Computed values

RbSr2NbO5 (Immm) / r2SCAN / cell volume per atom 16.1 Å3/atom